Computed values

compound; functional; remark; result
PbTiO3/NaTa0.5Sb0.5O3 on SrTiO3(001); a dielectric-dependent hybrid+SOC; this method failed a lab check: barrier for electrons; conduction-band edge of NaTa0.5Sb0.5O3 above that of PbTiO3 1.12 eV
Sn0.125Ge0.875/Si0.1875Ge0.75Sn0.0625 heterostructure, strained to Ge0.9Sn0.1 (001); HSE06+SOC; -; "conduction-band edge of Si0.1875Ge0.75Sn0.0625 above that of Sn0.125Ge0.875 0.234 eV; valence-band edge of Sn0.125Ge0.875 above that of Si0.1875Ge0.75Sn0.0625 0.167 eV; theoretical bandgap of Sn0.125Ge0.875 0.280 eV; theoretical bandgap of Si0.1875Ge0.75Sn0.0625 0.681 eV"
β-Al0.25In0.25Ga1.5O3/β-AlGa0.75In0.25O3 heterostructure, strained to β-Ga2O3 (001); a dielectric-dependent hybrid+SOC; -; "conduction-band edge of β-AlGa0.75In0.25O3 above that of β-Al0.25In0.25Ga1.5O3 0.536 eV; theoretical bandgap of β-Al0.25In0.25Ga1.5O3 5.04 eV; theoretical bandgap of β-AlGa0.75In0.25O3 5.71 eV"
GaSb0.75As0.25/AlAs heterostructure, strained to In0.75Al0.25P (001); HSE06+SOC; -; "conduction-band edge of AlAs above that of GaSb0.75As0.25 -0.174 eV; valence-band edge of GaSb0.75As0.25 above that of AlAs 1.29 eV; theoretical bandgap of GaSb0.75As0.25 0.697 eV; theoretical bandgap of AlAs 1.81 eV"